Simulation summary

InGa₅Te₃Se₃ (space group Cm)
functional: r2SCAN+D3(BJ)
calculated E_g: 1.34 eV